DFT results

Task: estimate the r²SCAN+rVV10 result for one Co atom on free-standing pristine monolayer 1H-MoTe2 (at the transition state for passing through).
Answer: magnitude of z relative to the sheet midplane 1.51 Å, atoms-in-molecules (AIM) charge on Co 0.03 e, Co magnetic moment (Hirshfeld) 0.95 μ_B, net spin magnetization 1 μ_B, nearest-neighbor Co–Mo distance 2.15 Å and nearest-neighbor Co–Te distance 2.35 Å

Task: estimate the ωB97M-V//ωB97X-D3(BJ) result for gaseous Mo(NtBu)H2⁺ (cation of: (tert-butylimido)dihydridomolybdenum).
Answer: ground-state 2S + 1 value 2

Task: estimate the DFT-PBEsol result for rutile-structured TiO₂ with Ti-site Te substitution (4 in 8 f.u.) (one quasi-random cell, stress-free, space group P1, the ideal rutile cell's axes a ≤ b) (remark: not checked against measurements; functionals give different forms of the rutile cell; the cell is polar, so this may be a frozen ferroelectric's response; undoped rutile TiO2 comes out much too soft; includes local shifts around the defects).
Answer: P_ion (formal charges) 27.7 μC cm⁻²

Task: estimate the rev-vdW-DF2 with HSE06 band edges result for a B-for-Ge substitution in ordered GeSe₀.₇₅S₀.₂₅ in P1̄ (an ordered alloy, on the 2i site with 3 Se neighbours at a mean 2.55 Å, with the pure elements as reservoirs) (remark: not checked against measurements).
Answer: formation energy with the Fermi level at midgap 1.56 eV and preferred defect charge q with the electron chemical potential at mid-gap 1 e

Q: What does PBE0-D3(BJ)//ωB97X-D3(BJ) give for the gas-phase dissociation SnMe2(OMe)2 → SnMe(OMe)2 + CH3 (remark: not checked against measurements)?
A: The bond cleavage energy at 0 K is 2.78 eV.

Task: estimate the RPBE result for Bi substituting for Al at the Σ5 (210)[001] symmetric tilt grain boundary in fcc Al (one Bi atom per 0.18 nm² of boundary, pulled along its normal at 0 K with the lateral lattice held, 32-site bicrystal 4.0 Å across at its narrowest with boundaries 15 Å apart) (remark: not checked against measurements).
Answer: relative change in theoretical tensile strength from the clean GB -48.1 %

Task: estimate the r²SCAN+rVV10//rev-vdW-DF2 result for the reaction Mo(PF3)5* → Mo(PF3)4* + PF3* on Si-terminated Mo3Si(110) (remark: this method puts whole depositions too far uphill; a ligand is bound by another atom than usual).
Answer: reaction energy E_rxn, non-interacting separate adsorbates -1.74 eV

Q: What does DFT-r2SCAN give for an O atom (bonded to 3 Zn; 2.95 Å from the defect) at interstitial H (charge -1; as a hydroxyl; nearest metals Zn at 2.4 Å, Ga at 2.4 Å, Zn at 2.4 Å, Zn at 2.7 Å and Zn at 2.7 Å) in amorphous Ga-Zn oxide (Ga:Zn = 1:2) (remark: such values missed their lab check; a learned potential made the glass; metals trap two of the electrons, and in HSE06 such forms are almost never as stable as charge +1)?
A: The ¹⁷O quadrupole coupling C_Q (eQV_zz/h) is 5.11 MHz and the electric field gradient asymmetry parameter is 0.18.

Q: What does rev-vdW-DF2 give for Al(CH₃CH(CH₂)CH₃)2Cl* dissociation to Al(CH₃CH(CH₂)CH₃)Cl* + CH₃CH(CH₂)CH₃* on the Al/Rh termination of RhAl(110) (remark: this method missed its lab check)?
A: The transition-state energy referenced to the vapor-phase reactant is -1.64 eV.

Task: estimate the PBE0-D3(BJ)//ωB97X-D3(BJ) result for the gas-phase dissociative electron attachment e⁻ + Zr(NEt2) → Zr + NEt2⁻ (remark: not checked against measurements; a ground state's spin is unsure; an atom's spin-orbit lowering may be too small).
Answer: thermodynamic threshold (T = 0 K) 2.88 eV

Task: estimate the transition-state theory on HSE06-D3(BJ)//r²SCAN+rVV10 result for the reaction Ru(CO)3(tmm·H)* + H2 → RuH(CO)3* + tmm·H2 on amorphous Ta2O5 with 4.7 OH per nm², carrying the product of O-H* + Ru(tmm)(CO)3 → O-Ru(CO)3(tmm·H)* (1.27 nm² cell, gas at 10 Pa) (remark: not checked against measurements; one patch of a glass that a learned potential made; the slab has a lower form; with estimated vibrations).
Answer: log10 of the net turnover frequency in s⁻¹ at 150 °C, neglecting competing reactions -9.8, log10 of the net turnover frequency in s⁻¹ at 250 °C, neglecting competing reactions -7.4, log10 of the net turnover frequency in s⁻¹ at 350 °C, neglecting competing reactions -5.8 and log10 of the net turnover frequency in s⁻¹ at 450 °C, neglecting competing reactions -4.6

Q: What does ωB97M-V/SMD//B3LYP-D4 give for the oxidation of the Ge–Si bond in the SiGe cluster model Ge(SiH₃)(OH)₂-SiH₃ by HOCl in aqueous solution (3 further explicit waters, etchant at 1 mol/L, multistep oxidation) (remark: this method missed its lab check; ωB97M-V's barriers for Ge and SiGe are far above those from measured etch rates)?
A: The activation free energy at 25 °C (largest rise from the reactants or any earlier minimum) is 65.6 kJ/mol, the decadic logarithm of the Eyring–Polanyi rate per bond in s⁻¹ at 25 °C with etchant at 1 mol dm⁻³ is 1.3 and the log k2 (Eyring, per bond, k2 in M⁻¹ s⁻¹, 25 °C, infinite dilution) is 1.3.

Task: estimate the LAK on r²SCAN geometries result for InGaZnO4 (R3m) with S on 6.25% of the O sites (3.1×10²¹ cm⁻³) (crystal with Ga and Zn in separate layers, periodic array of neutral dopants, site beside 1 Ga and 3 Zn, at the undoped r2SCAN lattice, site symmetry 3m, no spin-orbit coupling) (remark: not checked against measurements; another form is close in energy, and other methods may prefer it).
Answer: mean energy of the S p level in the valence band (above the valence band edge) -0.26 eV, bottom of the S p level in the valence band (above the valence band edge) -0.61 eV, top of the S p level in the valence band (above the valence band edge) 0.01 eV, filling of the S p level in the valence band 100 % and share on S of the S p level in the valence band 27 %

Task: estimate the DFT-r2SCAN result for an O atom (bonded to 2 In and 1 Zn; 3.60 Å from the defect) at an O vacancy (charge 0; the missing O was bonded to 3 In; nearest metals In at 1.8 Å, In at 1.9 Å, In at 2.7 Å, Zn at 3.0 Å and Zn at 3.3 Å) in In-Zn-O in the amorphous phase (In:Zn at. ratio 1:1) (remark: not checked against measurements; a learned potential made the glass; with the core hole its sign may differ).
Answer: initial-state O 1s core-level binding energy shift relative to the O average in the defect-free film -0.16 eV and initial-state oxygen 1s core-electron binding energy minus that of the same atom without the defect -0.23 eV

Q: What does r²SCAN+rVV10//rev-vdW-DF2 give for monoclinic Mo₈O₂₃ in P2/c (remark: not checked against measurements; its phonons are doubtful)?
A: The Gibbs energy of formation, harmonic approximation, 200 °C, O₂ pressure 1 bar, from solid Mo is -1.779 eV atom⁻¹, the Gibbs energy of formation, harmonic approximation, 300 °C, O₂ pressure 1 bar, from solid Mo is -1.714 eV atom⁻¹ and the Gibbs energy of formation, harmonic approximation, 400 °C, O₂ pressure 1 bar, from solid Mo is -1.650 eV atom⁻¹.

Task: estimate the ωB97M-V//r²SCAN+rVV10 result for the reaction N-H* + Zr(NMe2)4 → N-Zr(NMe2)3* + HNMe2 (first ligand exchange) on α-cristobalite SiO₂(101) with 4.9 NH₂/nm² (1.63 nm² cell) (remark: r2SCAN+rVV10 missed its lab check on barriers; the surface is metastable, as it has a lower form).
Answer: activation barrier relative to the adsorbed state 0.57 eV, ΔE‡ measured from the infinitely separated reactants -0.44 eV, activation energy of the reverse reaction starting from the adsorbed products 1.10 eV and energetic span of the reaction path, desorption included (largest rise from any state to a later one) 1.10 eV

Task: estimate the harmonic transition-state theory on optB88-vdW//rev-vdW-DF2 result for the reaction Sc(Me-amd)2* → Sc(Me-amd)* + Me-amd* on Al/Sc-terminated Al3Sc(111) (Me-amd: N,N'-dimethylacetamidinate) (remark: the same calculation in rev-vdW-DF2 missed its lab check on barriers).
Answer: log10 of the forward rate constant in s⁻¹ at 200 °C 0.1, log10 of the forward rate constant in s⁻¹ at 300 °C 2.1, log10 of the forward rate constant in s⁻¹ at 400 °C 3.5 and 300 °C reverse rate constant per site at unit coverages, log10(k/s⁻¹) 8.3

Task: estimate the B3LYP-D4/C-PCM with 12 explicit outer waters result for the aqueous [Ru(C₂H₃N₃)(OH)(H₂O)₄]²⁺ ion (octahedral, doublet, ligand bound by 1 ring N, protonated at ring N; ligand, in any protonation state: 1,2,4-triazole).
Answer: average Ru–N(ring) bond length 2.047 Å, mean Ru–O(hydroxo) distance 1.966 Å, ⟨r(Ru–OH2)⟩ 2.085 Å, number of hydrogen bonds donated to outer-sphere water molecules 9 and number of H-bonds accepted by the solute from the outer waters 3

Q: What does DFT-r2SCAN give for an O atom (bonded to 2 In and 1 Ga at 1.92 to 2.13 Å) in InGaZnO₄ (amorphous, quench rate = 270 K/ps) (defect-free, quenched sample 7) (remark: such values missed their lab check; a learned potential made the glass)?
A: The ¹⁷O quadrupole coupling C_Q (eQV_zz/h) is 5.67 MHz and the electric field gradient asymmetry parameter is 0.11.

Task: estimate the r²SCAN+rVV10//rev-vdW-DF2 result for the surface reaction PH(ads) → H(ads) + P(ads) on hexagonal MoSi₂(101̄1) with Si termination (remark: the same calculation in rev-vdW-DF2 missed its lab check; the top lies below the separated reactants or products).
Answer: ETS − EIS, with the adsorbed reactant as initial state -0.04 eV

Task: estimate the r²SCAN with HSE06 band edges result for a W-for-In substitution in ordered In₀.₁₂₅Al₀.₈₇₅N in Cm (an ordered alloy, with chemical potentials relative to the elements of -1.09 eV for W and 0 eV for In) (remark: not checked against measurements).
Answer: defect formation energy at the valence band maximum (q = +2) -2.46 eV, defect formation energy at the valence band maximum (q = +1) -0.10 eV, defect formation energy at the valence band maximum (q = 0) 3.74 eV, defect formation energy at the valence band maximum (q = -1) 8.21 eV and formation energy with the Fermi level at midgap 2.07 eV

Q: What does r²SCAN+rVV10 give for an unsupported (100) slab of rutile TiO₂ (space group P42/mnm) containing 6 cation layers (bare) (remark: not checked against measurements)?
A: The mean cation q_Bader (cation layer 1 from the surface, two-face average) is 2.27 e, the mean cation q_Bader (cation layer 2 from the surface, two-face average) is 2.35 e and the mean cation q_Bader (cation layer 3 from the surface, two-face average) is 2.36 e.

Q: What does r²SCAN-D4//PBE0-D3(BJ) give for the gas-phase reaction Ga(vinyl)Cl2 → GaCl2 + vinyl (remark: not checked against measurements)?
A: The bond dissociation enthalpy (BDE) at 298 K is 321.1 kJ/mol.

Task: estimate the r²SCAN-D4//ωB97X-D3(BJ) result for the pre-reaction adduct for gas-phase formation of MoO₂(OSiH₂OSiH₂OH)Br and HBr from MoO₂Br₂ and HOSiH₂OSiH₂OH (singlet; second reactant: a molecular model of a pair of neighbouring silanols; surface modeled: silica) (remark: not checked against measurements).
Answer: enthalpy relative to the separated reactants at 298 K -57.3 kJ/mol

Q: What does HSE06 + Boltzmann transport with a constant mean free path give for SrHg₃ in P6₃/mmc (r2SCAN structure) (remark: the same calculation in r2SCAN missed its lab check)?
A: The 295 K Hall concentration (unsigned, from the mean Hall coefficient) is 4.25 ×10²² cm⁻³ and the μH(295 K) per nm of mean free path is 1.03 cm²/(V s).

Task: estimate the ωB97M-V with measured sublimation enthalpies result for the reaction MoO2Br2(g) + 3 SiH4(g) → Mo(s) + SiBr2(g) + 2 SiO(g) + 6 H2(g) (remark: this method missed its lab check).
Answer: enthalpy of reaction at 298 K 1.33 eV

Q: What does a collision-limit estimate on ωB97M-V//PBE0-D3(BJ) give for the gas-phase reaction GaCl2(NH2) → GaCl2 + NH2 (remark: not checked against measurements)?
A: The log₁₀ of the upper-bound high-pressure-limit rate coefficient in s⁻¹ at 200 °C is -21.6, the log₁₀ of the upper-bound high-pressure-limit rate coefficient in s⁻¹ at 300 °C is -14.7 and the log₁₀ of the upper-bound high-pressure-limit rate coefficient in s⁻¹ at 400 °C is -9.9.

Task: estimate the rev-vdW-DF2 result for Al(N(CH3)2) adsorbed on Al/Ni-terminated NiAl(110) precovered with 6.4 O per nm² (0.94 nm² cell) (remark: this method missed its lab check on clean surfaces; the search may have missed a lower arrangement of the layer).
Answer: formation energy referenced to solid Al and gas-phase CH₄, NH₃ and H₂ -0.08 eV and E_ads − E_ads(clean surface), positive if weaker -0.73 eV

Task: estimate the transition-state theory on HSE06-D3(BJ)//r²SCAN+rVV10 result for bis(ethylcyclopentadienyl)ruthenium adsorbed on a full inhibitor layer of acetic acid (bound by AcOH + OH* → C2H3O2* + H2O; 5.7 per nm²) on OH-covered wurtzite CoO(0001) (5.7 bridging OH/nm²) as a model for the native oxide on Co (1.40 nm² cell) (remark: not checked against measurements; with estimated vibrations).
Answer: common logarithm of k_des in s⁻¹ for the molecularly adsorbed species leaving intact at 150 °C 11.9

Q: What does B2GP-PLYP-D3(BJ)//ωB97X-D3(BJ) give for the gas-phase dissociation IrHF3 → IrHF2 + F (remark: not checked against measurements)?
A: The bond cleavage energy at 0 K is 2.77 eV.

Task: estimate the PBEsol ΔSCF on r²SCAN+rVV10 geometries result for a surface Cu atom (bonded to 9 Cu, and to Cl of the adsorbate; level with the adsorbate-free surface's top heavy atom; one of 4 alike) beside intact adsorbed MoCl5 on pristine Cu(111) (coverage 1.14 per nm²) (remark: its lab check passed, but had no case like this; may include a change of magnetic state).
Answer: Cu 2p3/2 core-level binding energy relative to EF (calibrated against one experimental peak) 932.60 eV and copper 2p3/2 core-electron binding energy shift (ΔCEBE) from the same level in the substrate -0.22 eV

Task: estimate the DFT-r2SCAN result for an In atom (bonded to 6 O at 2.10 to 2.29 Å) in amorphous multicomponent oxide with In, Ga and Zn cations in a mole ratio of 4:2:3 (defect-free, quenched sample 5) (remark: such values missed their lab check, which had only other elements; a learned potential made the glass).
Answer: nuclear quadrupole interaction constant C_Q(¹¹⁵In) -157 MHz and electric field gradient asymmetry parameter 0.34